Simulation summary

The (100) surface plane of VCoNiSi$_6$ in No. 107 (7.2 Å thick) was studied in GGA-PBE, where its surface energy equals 1.42 J/m2.
The (100) surface plane of SnCuO$_2$ in No. 129 (5.7 Å thick) was studied in revPBE+D3(BJ) (remark: doubtful: it includes the strain energy of another functional's geometry), where its surface energy equals 0.73 J/m2.
Within PET-MAD-S 1.6 (machine-learned potential), the (11$\bar{2}$0) surface plane of PbSnSeTe in No. 160 (8.7 Å thick) is found to have a surface energy of 0.23 J/m2.
The (11-20) surface of ferroelectric LiNbO3 in R3c (5.2 Å film) was studied in vdW-DF2 (remark: doubtful: it includes the strain energy of another functional's geometry), where its surface energy equals 1.03 J/m2.
The (010) surface of WGeSi in Fmm2 (7.0 Å film) was studied in GGA-PBE, where its surface energy equals 1.86 J/m2.
Within GGA-PBEsol, the (11$\bar{2}$0) surface plane of TiO in No. 187 (5.6 Å thick) is found to have a surface energy of 2.38 J/m2.
The (100) surface plane of In$_2$AlN$_3$ in No. 36 (10.3 Å thick) was studied in GGA-PBE, where its surface energy equals 1.42 J/m2.
The (100) surface plane of PtCuAl$_4$ in No. 97 (9.2 Å thick) was studied in SevenNet-0 (machine-learned potential), where its surface energy equals 1.04 J/m2.
The (11-20) surface of CoNiSi4 in R-3m (7.5 Å film) was studied in MACE-MPA-0 (machine-learned potential), where its surface energy equals 1.38 J/m2.
The (0001) surface of W4Mo in R-3m (18.2 Å film) was studied in GGA-PBE (remark: doubtful: it includes the strain energy of another functional's geometry), where its surface energy equals 3.54 J/m2.
The (010) surface plane of ordered NbAs$_{0.5}$P$_{0.5}$ in No. 44 (5.1 Å thick) was studied in GGA-PBEsol, where its surface energy equals 2.78 J/m2.
The (11$\bar{2}$0) surface plane of BaAgAs in No. 194 (11.4 Å thick) was studied in PET-MAD-S 1.6 (machine-learned potential), where its surface energy equals 0.79 J/m2.
Measurements on TiO2 (brookite, Pbca) find a mean surface energy of 1 J/m² (calorimetry). Within LDA, the (010) surface plane of brookite TiO$_2$ in No. 61 (9.3 Å thick) (remark: doubtful: it includes the strain energy of another functional's geometry) is found to have a surface energy of 1.23 J/m2.
Within LDA, the (001) surface plane of TaW$_2$ in No. 69 (6.7 Å thick) (remark: doubtful: it includes the strain energy of another functional's geometry) is found to have a surface energy of 3.77 J/m2.
Within CHGNet 0.3.0 (machine-learned potential), the (010) surface plane of Li$_2$CuO$_2$ in No. 71 (5.4 Å thick) is found to have a surface energy of 0.50 J/m2.
As measured, the (001) surface of MgO (Fm-3m) has a surface energy of 1.2 J/m² ((001) face, extrapolated to 0 K). Within PET-OMAD-S (machine-learned potential), the (001) surface plane of rock-salt MgO (8.5 Å thick) is found to have a surface energy of 0.98 J/m2.
Experiment gives In (I4/mmm) a mean surface energy of 0.63 J/m² (generally measured just below melting point). Within r²SCAN, the (001) surface plane of In in No. 139 (13.6 Å thick) (remark: doubtful: the k-mesh, or the interpolation on it, may be too coarse) is found to have a surface energy of 0.39 J/m2.
The (110) surface plane of TaRu$_2$Al in No. 123 (8.7 Å thick) was studied in GGA-PBE (remark: doubtful: it includes the strain energy of another functional's geometry), where its surface energy equals 2.35 J/m2.
Within r²SCAN, the (110) surface plane of cubic Mg$_2$Sn (11.9 Å thick) (remark: doubtful: it includes the strain energy of another functional's geometry) is found to have a surface energy of 0.69 J/m2.
The (11$\bar{2}$0) surface plane of ordered Ga$_{0.5}$Al$_{0.5}$P in No. 160 (7.7 Å thick) was studied in PET-OMAD-S (machine-learned potential), where its surface energy equals 0.95 J/m2.
Within MACE-MPA-0 (machine-learned potential), the (100) surface of Ni2AlAs in Pmn21 (10.6 Å film) is found to have a surface energy of 1.34 J/m2.
The (11$\bar{2}$0) surface plane of In$_3$PAs$_2$ in No. 156 (4.3 Å thick) was studied in PET-OMat-S (machine-learned potential), where its surface energy equals 0.39 J/m2.
Within GGA-PBE, the (100) surface plane of Cs$_2$TiBrICl$_4$ in No. 107 (14.8 Å thick) (remark: doubtful: it includes the strain energy of another functional's geometry) is found to have a surface energy of 0.03 J/m2.
Within LDA, the (100) surface plane of marcasite-type RuAs$_2$ in No. 58 (13.6 Å thick) (remark: doubtful: it includes the strain energy of another functional's geometry) is found to have a surface energy of 2.43 J/m2.